Calculated properties

Crystal & Space group & System & Method & Result \\
\hline
Ba3Y2MoO9 & P-3m1 & neutral yttrium antisite on the barium site (Y_{Ba}) (site 1 of 2), 30-atom supercell, elemental reference states & r²SCAN & formation energy 1.82 eV \\
Sb3Te2 & R-3m & - & LDA & density of states within about 0.4 eV of the Fermi level 0.521 states/eV per atom \\